Calculated properties

TaNb4CN4 (Amm2) by PET-OMAD-S (machine-learned potential) (remark: without LO-TO splitting) → highest-frequency Γ mode without LO–TO splitting 610 cm^-1
PdNiSi$_{2}$ (Pmn2$_{1}$) by DFT-LDA → DOS within ~0.2 eV of E$_{F}$ 0.266 states/eV per atom
Pb$_{2}$SnSe$_{2}$Te (I4mm) by DFT (PBEsol) → ΔH$_{f}$ -0.42 eV/atom
Hf4ZrC5 (R-3m), -2.25% biaxial strain in the (0001) plane, other dimensions held by DFT (PBEsol) → DOS within ~0.2 eV of E$_{F}$ 0.143 states/eV per atom, E$_{strained}$ − E$_{unstrained}$ 25.39 meV atom⁻¹, mean in-plane stress (negative in compression) -15.24 GPa
Zr$_{2}$Mo$_{2}$C$_{3}$Si (P6$_{3}$mc) by DFT (PBEsol) (remark: without LO-TO splitting) → highest-frequency Γ mode without LO–TO splitting 649 cm^-1
wurtzite-derived ZnSiN$_{2}$, +0.5% [100] uniaxial strain by optB88-vdW → hole effective mass (harmonic mean over directions) 1.206 m0, E$_{strained}$ − E$_{unstrained}$ 0.236 meV atom⁻¹, uniaxial stress σ (positive in tension) 1.446 GPa
InGaAs$_{2}$ (Cm), ordered Cm structure with 44% unlike-atom pairs by r2SCAN meta-GGA → energy per atom referenced to the Cm-ordered phase with 61% unlike pairs 10.82 meV atom⁻¹
ZrSnN$_{2}$Cl$_{2}$, sheet, biaxially strained in plane by -2% by HSE06@PBE → electron affinity 5.02 eV